crystal & system & functional & remark & molecular adsorption energy (negative if bound) [eV] \\
\hline
amorphous SiO2 with 4.1 OH per nm² & tricarbonyl(trimethylenemethane)ruthenium adsorbed on a full inhibitor layer of butyl(dimethylamino)dimethylsilane (bound by SiMe2(nBu)(NMe2) + H* → SiC6H15* + C2H7N; 2.1 per nm²), 1.45 nm² cell & r2SCAN+rVV10 & not checked against measurements; one patch of a glass that a learned potential made; the slab has a lower form & -0.42 \\
W(110) (clean surface) & tetrakis(ethylmethylamido)hafnium adsorbed on a full inhibitor layer of acetylacetone (enol) (bound by Hacac → C5H7O2* + ½ H2; 2.7 per nm²), A = 1.48 nm² per cell & r2SCAN+rVV10 & not checked against measurements & -0.90 \\
bare Ru(0001) & (ethylcyclopentadienyl)(pyrrolyl)ruthenium adsorbed on a full inhibitor layer of acetic acid (bound by AcOH → C2H3O2* + ½ H2; 7.6 per nm²), less one molecule per cell,, 1.57 nm² cell & r2SCAN+rVV10 & not checked against measurements & -0.63 \\
amorphous Al$_2$O$_3$ surface bearing 7.2 OH groups per nm² & (benzene)(1,3-cyclohexadiene)ruthenium adsorbed, A = 1.11 nm² per cell & HSE06-D3(BJ)//r2SCAN+rVV10 & not checked against measurements; includes a surface proton's move; one patch of a glass that a learned potential made; the slab has a lower form & -1.10 \\
Cu(111) (clean surface) & 1-hexene adsorbed, A = 0.88 nm² per cell & RPBE//r2SCAN+rVV10 & not checked against measurements & 0.64 \\
Mo(110) (clean surface) & tetrakis(dimethylamido)molybdenum adsorbed on a full inhibitor layer of bis(dimethylamino)dimethylsilane (bound by SiMe2(NMe2)2 → SiC6H17N2* + ½ H2; 2.0 per nm²), less one molecule per cell,, A = 1.54 nm² per cell & rev-vdW-DF2//r2SCAN+rVV10 & not checked against measurements; the inhibitors move aside, over an unknown barrier & -1.42 \\
amorphous HfO$_2$ surface bearing 6.7 OH groups per nm² & tetrakis(dimethylamido)hafnium adsorbed on a full inhibitor layer of methanesulfonic acid (bound by MeSO3H + OH* → CH3SO3* + H2O; 4.2 per nm²), less one molecule per cell,, A = 1.19 nm² per cell & optB88-vdW//r2SCAN+rVV10 & not checked against measurements; one patch of a glass that a learned potential made; the reference layer relaxed to a lower form & -1.11 \\
amorphous Si$_3$N$_4$ film surface with NH$_2$ and NH site densities of 4.3 and 4.3 nm⁻², respectively & WF6 adsorbed on a full inhibitor layer of acetic acid (bound by AcOH + NH2* → C2H3O2* + NH3; 4.3 per nm²), less one molecule per cell,, A = 1.16 nm² per cell & rev-vdW-DF2//r2SCAN+rVV10 & not checked against measurements; one patch of a glass that a learned potential made; the slab has a lower form & -0.48 \\
amorphous Ta2O5 with 4.7 OH per nm² & MoO2Cl2 adsorbed on a full inhibitor layer of ethanol (bound by EtOH + OH* → C2H5O* + H2O; 4.7 per nm²), less one molecule per cell,, 1.27 nm² cell & r2SCAN+rVV10 & not checked against measurements; one patch of a glass that a learned potential made; the slab has a lower form & -1.22 \\
bare Co(0001) & HfCl4 adsorbed, 0.84 nm² cell & rev-vdW-DF2//r2SCAN+rVV10 & this method missed its lab check on desorption & -1.86 \\
TiN (100), bare & trichloro(cyclopentadienyl)hafnium adsorbed, A = 1.16 nm² per cell & RPBE//r2SCAN+rVV10 & not checked against measurements & -0.16 \\